amorphous Al2O3 with 7.2 OH/nm², reaction O-[C3H9Si]* + Mo(MeCp)(CO)2(NO) → O-Mo(CO)2(NO)* + [C3H9Si]MeCp (Mo(MeCp)(CO)2(NO) = dicarbonyl(methylcyclopentadienyl)(nitrosyl)molybdenum) at a full inhibitor layer of (dimethylamino)trimethylsilane (bound by SiMe3(NMe2) + H* → SiC3H9* + C2H7N; 2.7 per nm²), less one molecule per cell,, 1.11 nm² cell / r2SCAN+rVV10 (remark: not checked against measurements; one patch of a glass that a learned potential made; the slab has a lower form) / transition-state energy (relative to the separated reactants): 2.39 eV / activation barrier (from the adsorbed state): 3.26 eV / reaction energy (from the separated reactants to the adsorbed products): 1.48 eV / reaction energy (from the separated reactants to the separated products): 1.95 eV
gas-phase CClI fragmenting into CCl and atomic iodine / ωB97M-V//ωB97X-D3(BJ) (remark: not checked against measurements) / bond dissociation energy at 0 K: 1.83 eV
Al3V (I4/mmm, no. 139), missing vanadium atom, D022 structure / PBEsol + dilute-defect thermodynamics (remark: not checked against measurements) / effective formation energy at low temperature (stoichiometric crystal): 1.29 eV
TaN (P-6m2, no. 187), freestanding [2-1-10]-oriented nanowire, 0.75 nm in diameter,, 12 atoms per repeat, as Ta6N6 / RPBE on rescaled r2SCAN geometries (remark: functionals differ widely on its moments) / largest atomic magnetic moment: 0.66 μB / lowest atomic magnetic moment (negative if opposed to the largest): -0.04 μB / net sum of the atomic magnetic moments (per 12-atom cell): 0.81 μB
amorphous SiO2 after drying, with exposed, strained Si and a free OH coverage of 1.4 per nm², RuO4 adsorbed, 1.45 nm² cell / optB88-vdW//r2SCAN+rVV10 (remark: not checked against measurements; one patch of a glass that a learned potential made; the slab has a lower form) / molecular adsorption energy (negative if bound): -0.80 eV
Mo(110)/a-SiO2/Mo(110) MIM structure with 1.8 added oxygen atoms per nm², O atom (bonded to 2 Si at 1.64 to 1.70 Å with an angle of 102°; 3.6 Å from the defect's centre; 3.2 Å into the amorphous SiO2 from the electrode's outer plane) at Cl on O's site (2.0 Å into the amorphous SiO2 from the electrode's outer plane) in a stack / r2SCAN ΔSCF (remark: atoms' shifts narrowly missed their lab check; one small model of the interface; the stack has a lower, rebuilt form; includes a wider rearrangement of the stack; atoms move off their sites; the oxide's binding energies are probably too high) / core-level O 1s binding energy (from the Fermi level, calibrated to one measured line): 530.94 eV
gas-phase dissociation MoO2(OiPr)⁺ → MoO(OiPr)⁺ + O / ωB97M-V//ωB97X-D3(BJ) (remark: not checked against measurements) / dissociation energy at 0 K: 5.15 eV
anatase-type TiO2 with Ti-site co-doping by 1 Mg and 1 W per 8 formula units, lowest arrangement found, stress-free, space group P-42m, the ideal anatase cell's axes a ≤ b, single domain at 0 K and fixed strain / PBEsol (remark: the same calculation in r2SCAN+rVV10 missed its lab check) / mean static permittivity: 43.1 / static permittivity along a: 52.9 / static permittivity along b: 52.9 / static permittivity along c: 23.5
Mo3Si (Pm-3n, no. 223), migration of the O interstitial, at the highest saddle for diffusion in three dimensions, O next to 4 Mo and 1 Si / r2SCAN (remark: rough, from a coarse k-mesh) / relaxation volume: 11.0 Å³
the gas-phase reaction CH3CH2OH + cyclo[CH2SiH2CH2SiH2] → CH3CH2OSiH2CH2SiH2CH3, second reactant: a molecular model of a carbosilane ring of two Si; surface modeled: a low-k organosilicate / r2SCAN-D4//ωB97X-D3(BJ) (remark: not checked against measurements) / activation enthalpy at 298 K (from separated reactants, singlet path): 95.4 kJ/mol
antiferrodistortive SrTiO3, missing Sr atom, charge -2 / r2SCAN (remark: such values missed their lab check) / initial-state O 1s binding-energy shift from the perfect crystal (one atom 2.7 Å from the defect's centre): 0.07 eV / initial-state O 1s binding-energy shift from the perfect crystal (mean over 5 atoms 2.8 Å from the defect's centre): 0.07 eV / initial-state O 1s binding-energy shift from the perfect crystal (mean over 6 atoms 2.9 Å from the defect's centre): 0.07 eV / initial-state O 1s binding-energy shift from the perfect crystal (one atom 4.7 Å from the defect's centre): -0.09 eV / initial-state O 1s binding-energy shift from the perfect crystal (one atom 4.8 Å from the defect's centre): -0.09 eV
monoclinic HfO2 (P21/c, no. 14), C interstitial defect, charge -1, spin 1/2, about C1 symmetry, nucleus: O with 3 Hf at 2.03 to 2.15 Å, 2.65 Å from the atom with the most spin / r2SCAN on HSE06 geometries (remark: this charge is never the stable one) / quadrupole coupling eQVzz/h of ¹⁷O: 0.91 MHz / net spin on the atom (in its Voronoi cell): 0.038 electrons
amorphous In-Ga-Zn oxide (In:Ga:Zn = 1:1:4), O atom (bonded to 2 In and 2 Zn; 3.61 Å from the defect) at interstitial H (charge -1; as a hydroxyl; nearest metals Ga at 2.5 Å, Zn at 2.6 Å, Zn at 2.6 Å, In at 2.6 Å and Zn at 2.7 Å) / r2SCAN (remark: not checked against measurements; a learned potential made the glass; it may ionize in a larger cell; metals trap two of the electrons, and in HSE06 such forms are almost never as stable as charge +1; without the cell's charged background, about 0.2 eV higher per unit of positive charge; with the core hole its sign may differ) / initial-state O 1s binding-energy shift (relative to its element's mean in the defect-free film): 0.70 eV / initial-state O 1s binding-energy shift (relative to the same atom without the defect): 0.08 eV
Hf0.5Zr0.5O2:Sr (Pca2₁, 3.12% cation-site substitution, 1.56% of O sites vacant for charge balance), (111) film at 0% biaxial strain, one quasi-random Zr16Hf15SrO63 cell / HSE06 on r2SCAN+rVV10 geometries (remark: not checked against measurements) / theoretical band gap (counting any defect levels): 5.16 eV
hexagonal GaN, Ga-site Re, net spin 1 μB at charge +3 and 2 μB at charge +2 / HISS (remark: such values missed their lab check) / relaxation energy (charge +3, from the geometry of charge +2): 0.70 eV / Huang Rhys factor (charge +3, from the geometry of charge +2): 13 / effective phonon energy (charge +3, along the +3/+2 configuration coordinate): 50 meV / relaxation energy (charge +2, from the geometry of charge +3): 0.71 eV / Huang Rhys factor (charge +2, from the geometry of charge +3): 13 / effective phonon energy (charge +2, along the +3/+2 configuration coordinate): 51 meV
electron-induced dipolar dissociation of gaseous GeF2Cl2 into F⁻ and GeFCl2⁺ / B2GP-PLYP-D3(BJ)//ωB97X-D3(BJ) (remark: not checked against measurements) / thermochemical threshold energy at 0 K: 10.67 eV
amorphous In-Ga-Zn oxide (In:Ga:Zn = 3:1:1), O atom (bonded to 4 In at 2.18 to 2.29 Å), defect-free, quenched sample 1 / HSE06 on r2SCAN geometries (remark: such values missed their lab check; a learned potential made the glass; the sign means little, as η is near 1) / quadrupole coupling C_Q of ¹⁷O: -2.56 MHz
gas-phase reaction [ZnH(NMe2)]2 → 2 ZnH(NMe2) / a collision-limit estimate on ωB97M-V//PBE0-D3(BJ) (remark: not checked against measurements) / log10 of an upper bound on the high-pressure rate constant in s⁻¹ (200 °C): 3.9 / log10 of an upper bound on the high-pressure rate constant in s⁻¹ (300 °C): 6.5 / log10 of an upper bound on the high-pressure rate constant in s⁻¹ (400 °C): 8.2
electron-induced heterolytic dissociation IrH(CO)4 → IrH(CO)3⁻ + CO⁺ in the gas phase / PBE0-D3(BJ)//ωB97X-D3(BJ) (remark: not checked against measurements) / thermochemical threshold energy at 0 K: 13.80 eV
single K adatom on freestanding single-layer h-BN with an B-centred tetravacancy (central B and its three neighbours removed) / r2SCAN+rVV10 (remark: not checked against measurements) / barrier to pass through the sheet from where it lands: 2.63 eV
aqueous conversion of [SrCl(OH)(H2O)5] (distorted pentagonal bipyramidal, singlet) to [SrCl(OH)(H2O)4] (octahedral, singlet), balanced by liquid water / r2SCAN-D4/SMD//B3LYP-D4 with no outer waters (remark: not checked against measurements) / standard Gibbs energy change at 25 °C: 5.1 kJ/mol
Ti_Ga at the 180° (10-10) domain wall in wurtzite GaN, the zigzag inversion boundary IDB*, charge +1, one defect per 99 Å² of wall / LDA on r2SCAN+rVV10 geometries (remark: not checked against measurements; uncorrected for its images' field, which can attract the wall) / binding energy to the wall (positive if they attract): 0.141 eV / size of its energy difference between the two domains: 0.000 eV
amorphous InGaZnO4 of low density (4.75 g/cm³), O atom (neighbours Ga at 1.84 Å (which has 4 O), Zn at 1.98 Å (4 O), In at 2.11 Å (5 O); 3.14 Å from the defect) at an O vacancy (charge +2; the missing O was bonded to 2 In and 1 Ga; nearest metals In at 2.2 Å, Ga at 2.3 Å, Zn at 2.8 Å and In at 3.3 Å) / r2SCAN ΔSCF (remark: not checked against measurements; a learned potential made the glass; includes a lasting rearrangement of the glass; without the cell's charged background, about 0.2 eV higher per unit of positive charge) / core-level O 1s binding-energy shift (relative to its element's mean in the defect-free film): 0.14 eV
RhCl adsorbed on the Rh(111) surface precovered with 6.0 × 10^14 CO/cm², 1.01 nm² cell / rev-vdW-DF2 / net Bader charge on the adsorbate: 0.07 e / work function change on adsorption: -0.57 eV / highest harmonic wavenumber of the adsorbate: 288 cm-1
Ru (0001), bare, bis(ethylcyclopentadienyl)ruthenium adsorbed, 1.01 nm² cell, gas at 10 Pa / transition-state theory on r2SCAN+rVV10 (remark: crowded by its periodic images; the adsorbed molecule has a nearly broken bond) / log10 of the equilibrium fractional coverage by the intact molecule, ignoring reactions (250 °C): 0.0
5-atom Sb cluster on a free-standing MoS2 monolayer with 1/16 of the top-layer S atoms removed, unreacted with the surface / PBEsol (remark: the same calculation in r2SCAN+rVV10 missed its lab check; only one of the forms has an atom in the vacancy; the flat form isn't level) / energy of the heaped or upright form less the flat-lying form: -2.95 eV
ordered Sc0.125Al0.875N (Cm, no. 8), Al-site Ti, an ordered alloy, on the 2a site with 4 N neighbours at a mean 1.91 Å / HSE06 (remark: this method missed its lab check on levels) / zero phonon line (hole capture at charge 0): 3.48 eV / relaxation energy (hole capture at charge 0): 0.82 eV / mean phonon energy (hole capture at charge 0): 81 meV / lower bound on the Huang Rhys factor (hole capture at charge 0): 10.1 / classical barrier to nonradiative capture (hole capture at charge 0): 2.16 eV / emission peak if radiative (hole capture at charge 0): 2.66 eV
the aqueous cleavage of the Ge-H bond of GeH3-H by HF, 3 further explicit waters, etchant at 1 mol/L, direct path with no adduct / PBE0-D3(BJ)/SMD//B3LYP-D4 (remark: this method missed its lab check; ωB97M-V's barriers for Ge and SiGe are far above those from measured etch rates) / Gibbs energy barrier at 25 °C (largest rise from the reactants or any minimum reached first): 136.0 kJ/mol / log10 of the Eyring rate per bond in s⁻¹ (25 °C, 1 mol/L of etchant): -11.0
the product complex of the gas-phase ligand exchange Si(CH3)3(N(CH3)2) + Zn(C2H5)2 → Si(CH2CH3)(CH3)2(N(CH3)2) + Zn(C2H5)(CH3), singlet / PW6B95-D3(BJ)//ωB97X-D3(BJ) (remark: not checked against measurements) / enthalpy at 298 K relative to the separated reactants: -44.0 kJ/mol
pseudomorphic Rh on Pd(100), 1 monolayer / r2SCAN+rVV10 (remark: the slab's magnetism may be an artefact) / work function: 5.08 eV / shortest distance from the first layer to substrate Pd: 2.69 Å / Bader charge per atom of the first layer: 0.03 e / magnitude of the top layer's Hirshfeld spin moment per atom: 1.37 μB / top layer's d-band centre relative to the Fermi level: -1.67 eV
clean (110)-oriented tungsten surface, one impact of a neutral 25 eV Ar atom, incident along the normal, on a line that passes 0.87 Å from W at the top and 0.84 Å from W 2.1 Å below the top, slab at 0 K / r2SCAN molecular dynamics (remark: one trajectory, not a mean) / greatest depth of the Ar (below the host's highest atom, negative above it): -1.12 Å / closest approach of the projectile to any W atom: 1.60 Å / greatest recoil energy of any of the slab's W atoms: 6.98 eV
CoSi2 (Fm-3m), fluorite-type structure, in tension along [210], other stresses relaxed / r2SCAN / volume change (at 1% tensile strain): 0.3 % / volume change (at 2.5% tensile strain): 0.8 % / volume change (at 5% tensile strain): 1.7 % / volume change (at 7.5% tensile strain): 2.6 % / volume change (at 10% tensile strain): 3.6 %